Simulation summary

La4Pt3Te (P63/mmc) by r²SCAN+rVV10 -> ρ 9.15 g cm⁻³, E$_{hull}$ (compound itself excluded from the hull) 36 meV atom⁻¹, cohesive energy 6.08 eV/atom, D(E$_{F}$) 0.19 per eV per atom
CaLaSn$_{2}$ (Amm2, orthorhombic) by r2SCAN meta-GGA -> ρ 5.53 g cm⁻³, E$_{hull}$ (compound itself excluded from the hull) 32 meV atom⁻¹, cohesive energy 3.96 eV/atom, D(E$_{F}$) 0.65 per eV per atom
ScBO$_{2}$Se (Cmc2$_{1}$, orthorhombic) by r²SCAN+rVV10 -> ρ 3.33 g cm⁻³, E$_{hull}$ (compound itself excluded from the hull) 87 meV atom⁻¹, cohesive energy 6.33 eV/atom
Pd$_{2}$SnSe$_{3}$ (P$\bar{3}$m1, trigonal) by r²SCAN+rVV10 -> ρ 7.57 g cm⁻³, E$_{hull}$ (compound itself excluded from the hull) 42 meV atom⁻¹, cohesive energy 3.80 eV/atom, D(E$_{F}$) 0.71 per eV per atom
ScNi4Sn (F-43m) by r2SCAN meta-GGA -> ρ 8.28 g cm⁻³, E$_{hull}$ (compound itself excluded from the hull) -19 meV atom⁻¹, cohesive energy 4.70 eV/atom, D(E$_{F}$) 0.72 per eV per atom
MnO$_{2}$ (P$\bar{3}$1m, trigonal) by r²SCAN+U -> ρ 5.32 g cm⁻³, E$_{hull}$ (compound itself excluded from the hull) 73 meV atom⁻¹ [measured: MnO2 (rutile, P42/mnm): density 5.026 g/cm³]
B27 HfB by r2SCAN meta-GGA -> ρ 12.17 g cm⁻³, E$_{hull}$ (compound itself excluded from the hull) 14 meV atom⁻¹, cohesive energy 7.07 eV/atom, D(E$_{F}$) 0.37 per eV per atom [measured: density 12.19 g/cm³ (orthorhombic, theoretical density)]
Ir$_{3}$Au$_{2}$ (R$\bar{3}$m, rhombohedral) by r2SCAN meta-GGA -> ρ 20.90 g cm⁻³, E$_{hull}$ (compound itself excluded from the hull) 299 meV atom⁻¹, cohesive energy 5.31 eV/atom, D(E$_{F}$) 0.83 per eV per atom
Co3Be2B (Cmcm) by r2SCAN meta-GGA -> ρ 6.68 g cm⁻³, E$_{hull}$ (compound itself excluded from the hull) 99 meV atom⁻¹, cohesive energy 4.82 eV/atom, D(E$_{F}$) 0.41 per eV per atom
SrBi$_{2}$O$_{6}$ (P$\bar{3}$1m, trigonal) by r²SCAN+rVV10 -> ρ 7.03 g cm⁻³, E$_{hull}$ (compound itself excluded from the hull) 34 meV atom⁻¹, cohesive energy 4.23 eV/atom
Bi$_{2}$TeO$_{6}$ (Cmce, orthorhombic) by r2SCAN meta-GGA -> ρ 8.81 g cm⁻³, E$_{hull}$ (compound itself excluded from the hull) 8 meV atom⁻¹, cohesive energy 3.91 eV/atom
KP (P2$_{1}$2$_{1}$2$_{1}$, orthorhombic) by r²SCAN+rVV10 -> ρ 2.14 g cm⁻³, E$_{hull}$ (compound itself excluded from the hull) -10 meV atom⁻¹, cohesive energy 2.81 eV/atom